(100)-oriented molybdenum with 5.1 × 10¹⁴ chlorine atoms/cm² added to its bare surface, recoil ejection of MoCl from the surface, kick along the outward normal to the group MoCl as a whole with ligands that it shared with its neighbours, which has 9 Mo-Mo and 1 Cl-Mo bonds to the surface and whose Mo lies 2.12 Å below the highest atom, 0.79 nm² cell at 0 K, one trajectory after a recoil of 8.187 eV by r²SCAN molecular dynamics => force pulling the MoCl back (at 15.91 fs) 3.90 eV/Å, force pulling the MoCl back (at 33.62 fs) 3.08 eV/Å, force pulling the MoCl back (at 53.78 fs) 2.31 eV/Å, force pulling the MoCl back (at 76.45 fs) 1.77 eV/Å, force pulling the MoCl back (at 105.03 fs) 1.37 eV/Å, force pulling the MoCl back (at 135.85 fs) 1.12 eV/Å